Simulation summary

compound	space group	system	method	calculated band gap [eV]
Pt3TeS5	Cm	ε = +3% along [010], all other strain components zero	rev-vdW-DF2	0.00
CdHg3Zn4Se8	P3m1	lattice parameters set to CdHg3Zn4S8 values	hybrid DFT (HSE06)	0.91
rhombohedral perovskite KNbO3	-	(0001) biaxial strain, ε = -1%	r2SCANh	3.44
In2Ga2STe3	Pm	-	r2SCAN+rVV10	0.65
Sn2GePb5	Cmm2	(001) biaxial strain, ε = +2%	hybrid DFT (HSE06)	0.00
In4Ga2Sb3As3	P3m1	-	r2SCAN+rVV10	0.00
ZrPt5	Cmmm	-	HSEsol	0.00
CoPt8	I4/mmm	-	mBEEF	0.00
Mg5S3SeTe	R3m	-	hybrid DFT (HSE06)	2.17
BaSrSn2N4	I-4	-0.5% [110] uniaxial strain	hybrid DFT (HSE06)	2.28
In3Ga2AsBi4	R3m	lattice parameters set to In3Ga2AsSb4 values	hybrid DFT (HSE06)	0.00
VN2S6	R3	+2.25% biaxial strain in the (0001) plane, other dimensions held	r2SCAN+rVV10	0.00